Computed values

Within HSE06, the (11-20) KRuTeO6 surface [P312, No. 149] (5.2-Å-thick slab) (remark: not the ground state) is found to have a net spin moment of 0.1 Bohr magnetons per atom.
A 2D slab of RhMn3Te8 [R-3m, No. 166] (1 ML) was studied in rVV10, where its work function equals 4.9 eV.
Cr at the Al position in A15 V3Al (1/8 substitution) was studied in SevenNet-l3i5 (machine-learned potential), where its substitution energy E_sub equals 0.0 eV.
The (11-20) surface of HgGe2S2 [R-3m] (5.4 Å film) was studied in SCAN+rVV10 (remark: doubtful: it includes the strain energy of another functional's geometry), where its surface energy σ equals 0.4 J m⁻².
the (110) MnRh2Ga surface [Fm-3m, No. 225] (8.4-Å-thick slab) was studied in PBEsol+DMFT, where its calculated energy gap equals 0.0 eV.
Within HSE06, beta-Nb2C is found to have a density of states N(E) averaged over approximately E_F ± 0.4 eV of 0.328 states/eV per atom.
Within r²SCAN, HfSi6C7 [Imm2, No. 44] is found to have an electron band mass of 0.39 m_e.
Within PBEsol, SrMg2SnSi [I4mm, No. 107] is found to have an atomic volume of 25 A^3/atom.